Calculated properties

[r²SCAN molecular dynamics] 1L-WSe2, one impact of a neutral 25 eV Kr atom, at normal incidence onto a 0 K slab, trajectory passing 0.51 Å from Se at the top and 1.48 Å from W 1.7 Å lower, depths measured from the host's highest atom, positive downward, negative above (remark: one trajectory, not a mean): nearest-neighbor distance of the projectile at t = 1.3 fs = 3.98 Å, nearest-neighbor distance of the projectile at t = 9.8 fs = 3.34 Å, nearest-neighbor distance of the projectile at t = 18.5 fs = 2.71 Å, nearest-neighbor distance of the projectile at t = 27.4 fs = 2.12 Å, nearest-neighbor distance of the projectile at t = 38.8 fs = 1.80 Å, nearest-neighbor distance of the projectile at t = 41.7 fs = 1.86 Å
[r²SCAN molecular dynamics] bare W(100), one impact of a neutral 15 eV He atom, incident along the normal, on a line that passes 1.18 Å from W at the top and 1.37 Å from W 1.5 Å below the top, slab at 0 K, depths below the host's highest atom, negative above it (remark: one trajectory, not a mean): nearest-neighbor distance of the projectile at t = 436.4 fs = 1.69 Å
[r²SCAN molecular dynamics] (100)-oriented Si slab with a 2×1 reconstruction and every dimer atom singly terminated by F, one impact of a neutral 25 eV Xe atom, normal incidence, aimed 0.1 Å from the highest Si atom, on a line passing 0.59 Å from an F 1.5 Å above the top and 0.10 Å from an Si at the top, slab at 0 K, depths below the host's highest atom, negative above it (remark: one trajectory, not a mean): nearest-neighbor distance of the projectile at t = 60.7 fs = 2.58 Å, nearest-neighbor distance of the projectile at t = 76.7 fs = 2.28 Å, nearest-neighbor distance of the projectile at t = 131.9 fs = 2.83 Å, nearest-neighbor distance of the projectile at t = 257.3 fs = 2.85 Å, nearest-neighbor distance of the projectile at t = 374.3 fs = 3.53 Å, nearest-neighbor distance of the projectile at t = 440.3 fs = 3.86 Å
[r²SCAN molecular dynamics] Mo(110)-(2×1)-O, 0.5 ML O in threefold hollow sites, one impact of a neutral 50 eV Ar atom, normal incidence, aimed 0.1 Å from the highest Mo atom, on a line passing 1.77 Å from O 1.1 Å above the top and 1.78 Å from O 1.1 Å above the top, slab at 0 K, depth measured below the host's highest atom, negative above it (remark: one trajectory, not a mean): nearest-neighbor distance of the projectile at t = 0.8 fs = 3.55 Å, nearest-neighbor distance of the projectile at t = 5 fs = 3.00 Å, nearest-neighbor distance of the projectile at t = 9.2 fs = 2.51 Å, nearest-neighbor distance of the projectile at t = 13.5 fs = 2.12 Å, nearest-neighbor distance of the projectile at t = 18 fs = 1.62 Å, nearest-neighbor distance of the projectile at t = 21.3 fs = 1.37 Å
[r²SCAN molecular dynamics] initially bare TiN(100), after 5.6 exchanges per nm² of N for O, one impact of a neutral 25 eV Ar atom, incident along the normal, on a line that passes 1.02 Å from O at the top and 1.35 Å from Ti 0.2 Å below the top, slab at 0 K, depths below the host's highest atom, negative above it (remark: one trajectory, not a mean): nearest-neighbor distance of the projectile at t = 38.5 fs = 1.91 Å, nearest-neighbor distance of the projectile at t = 75.9 fs = 2.59 Å, nearest-neighbor distance of the projectile at t = 126.4 fs = 2.67 Å, nearest-neighbor distance of the projectile at t = 157.3 fs = 3.22 Å, nearest-neighbor distance of the projectile at t = 171.3 fs = 3.58 Å, nearest-neighbor distance of the projectile at t = 199.4 fs = 4.48 Å
[r²SCAN molecular dynamics] α-cristobalite SiO2(101), 4.9 ≡Si–OH per nm², one impact of a neutral 25 eV Ar atom, incident along the normal, aimed at a point 0.1 Å from the highest Si atom, on a line that passes 0.87 Å from O at the top and 1.68 Å from H 0.1 Å above the top, slab at 0 K, depths below the host's highest atom, negative above it (remark: one trajectory, not a mean): nearest-neighbor distance of the projectile at t = 60.8 fs = 2.51 Å, nearest-neighbor distance of the projectile at t = 100.4 fs = 3.39 Å, nearest-neighbor distance of the projectile at t = 139.4 fs = 3.10 Å, nearest-neighbor distance of the projectile at t = 178.4 fs = 3.14 Å, nearest-neighbor distance of the projectile at t = 217 fs = 3.69 Å
[r²SCAN molecular dynamics] fluorinated monoclinic HfO2(-111) at a coverage of 18.3 F nm⁻², one impact of a neutral 25 eV Ne atom, normal incidence, aimed 0.1 Å from the highest Hf atom, on a line passing 0.54 Å from an F 1.8 Å above the top and 0.10 Å from an Hf at the top, slab at 0 K, depths below the host's highest atom, negative above it (remark: one trajectory, not a mean): nearest-neighbor distance of the projectile at t = 0.8 fs = 2.77 Å, nearest-neighbor distance of the projectile at t = 5 fs = 2.14 Å, nearest-neighbor distance of the projectile at t = 9.3 fs = 1.55 Å, nearest-neighbor distance of the projectile at t = 13.5 fs = 1.30 Å, nearest-neighbor distance of the projectile at t = 16 fs = 1.49 Å, nearest-neighbor distance of the projectile at t = 24.8 fs = 2.37 Å